Simulation summary

CaTiPd2 (P4/mmm) | hybrid DFT (HSE06) (remark: doubtful) | Fermi-surface average of v_F 4.045 10⁵ m/s
VAg (P4/nmm) | DFT (PBEsol) (remark: doubtful) | Fermi-surface average of v_F 3.336 10⁵ m/s
TiIn (P2_1/m, monoclinic) | DFT-LDA (remark: doubtful) | Fermi-surface average of v_F 2.223 10⁵ m/s
MgAu2Sn (P4/mmm, tetragonal) | DFT-LDA (remark: doubtful) | Fermi-surface average of v_F 11.55 10⁵ m/s
RhSn (P6_3/mmc, hexagonal) | hybrid DFT (HSE06) (remark: doubtful) | Fermi-surface average of v_F 9.107 10⁵ m/s
Ba2PdCu (R3m, rhombohedral) | HISS (remark: doubtful) | Fermi-surface average of v_F 4.570 10⁵ m/s
Ca2CuB (R3m, rhombohedral) | rev-vdW-DF2 (remark: doubtful) | Fermi-surface average of v_F 3.107 10⁵ m/s
YZr2Al (P4/mmm) | rVV10 (remark: doubtful) | Fermi-surface average of v_F 2.229 10⁵ m/s
MgScPtRh (F-43m, cubic) | r²SCAN+rVV10 | Fermi-surface average of v_F 4.166 10⁵ m/s
Ni2AuIn (P4/mmm, tetragonal), using the Pd2AuIn cell parameters | DFT (PBEsol) (remark: doubtful) | Fermi-surface average of v_F 2.722 10⁵ m/s
Mg2In (I4/mmm, tetragonal) | DFT (r2SCAN) | Fermi-surface average of v_F 11.97 10⁵ m/s | direction-averaged Drude plasma frequency 8.681 eV | intraband plasma frequency ω_p (E ∥ ab) 8.951 eV | Drude ħω_p (c-axis component) 8.113 eV | orientationally averaged ρλ figure of merit 8.985 10⁻¹⁶ Ω m² | bulk resistivity × MFP, basal plane 8.609 10⁻¹⁶ Ω m²
Pt2CuAl (Pmmm, orthorhombic) | hybrid DFT (HSE06) (remark: doubtful) | Fermi-surface average of v_F 11.16 10⁵ m/s